At the LDA level, ScSiGeNbO8 (I-4m2, tetragonal) (remark: without LO-TO splitting) shows a highest zone-center phonon of 1022 cm-1. At the PBEsol level, ScAlO3 (R32) shows an energy relative to the R3 structure of 3.51 meV/atom.